[r2SCAN] monoclinic Sn2GeSe3 in C2/m, no. 12, C2/m-type ordering: volume per atom = 25.6 A^3/atom
[MACE-MPA-0 (machine-learned potential)] Co3PdTe8 in C2/m: heat of formation = -0.26 eV per atom